First-principles data

We ran HSE06+D3 on chalcopyrite LiGaTe2 and found that its heat of formation is -0.7 eV/atom.
When Cs12MnIr3F28 in Immm, No. 71 is calculated with r²SCAN, the heat of formation is -2.6 eV/atom.
We ran HSE06 on HfMoN2 in R-3m, No. 166 and found that its heat of formation is -0.9 eV/atom.
When Sr2GaTaO6 in I4/m, No. 87 is calculated with r²SCAN, the heat of formation is -3.1 eV/atom.
We ran r2SCAN+D4 on PrIrCl in P-3m1, No. 164 and found that its heat of formation is -1.6 eV/atom.
When ZrCoZn in Imma, No. 74 is calculated with r²SCAN, the heat of formation is -0.2 eV/atom.
We ran r2SCAN0 on BaHgHf7O16 in R3, No. 146 and found that its heat of formation is -3.5 eV/atom.
When Ce3PuO8 in Cmmm, No. 65 is calculated with r²SCAN, the heat of formation is -3.7 eV/atom.
When Fe19Si12O48 in P-1, No. 2 is calculated with r2SCAN+U, the heat of formation is -2.3 eV/atom.
We ran r2SCAN+rVV10 on Ag16Sn7OsSe16S8 in Pm, No. 6 and found that its heat of formation is -0.2 eV/atom.
We ran HSE06 on M'-type GdTaO4 and found that its heat of formation is -3.3 eV/atom.
When Zr5Sb3Se in P63/mcm is calculated with r2SCAN+rVV10, the heat of formation is -1.0 eV/atom.
When Li2Co3NbO8 in P4332 is calculated with r2SCAN+rVV10, the heat of formation is -2.0 eV/atom.
We ran HSE06 on tetragonal LaVO4 and found that its heat of formation is -3.2 eV/atom.
When double perovskite LiLa2IrO6 is calculated with r²SCAN, the heat of formation is -2.6 eV/atom.
We ran r²SCAN on Cu9SbAs2S12 in I-42m, No. 121 and found that its heat of formation is -0.3 eV/atom.